Calculated properties

Hf2NiP (P-1), Se(P), 1 in 8 by DFT-HSE06 → density of states within about 0.4 eV of the Fermi level 0.425 states/eV per atom
Sn3Ge5 (Pmm2) by DFT-HSE06 → density of states within about 0.4 eV of the Fermi level 0.036 states/eV per atom
LaPt4Zn (F-43m), N(i)[0], 24-atom cell by GAM → density of states within about 0.4 eV of the Fermi level 0.455 states/eV per atom
Nb3WO6 (P1), V(O)[0] (site 1 of 2), 30-atom cell by DFT-PBEsol (remark: doubtful: it relaxed to a cell whose proportions differ from the given one's by over 8%) → density of states within about 0.4 eV of the Fermi level 0.601 states/eV per atom
La3PbC (R-3m), Bi substituting for Pb, 1 in 7 by HISS → density of states within about 0.4 eV of the Fermi level 0.441 states/eV per atom
NiCu2Zn3 (P-3m1), Ag(Cu) (site 3 of 3), 1 in 12 by optB86b-vdW → density of states within about 0.4 eV of the Fermi level 0.348 states/eV per atom
gamma-MoC, Rh(Mo), 1 in 18 by DFT-HSE06 → density of states within about 0.4 eV of the Fermi level 0.158 states/eV per atom
WPt6Ag (P4/mmm), Mg(Ag), 1 in 4 by MS-PBEl → density of states within about 0.4 eV of the Fermi level 0.629 states/eV per atom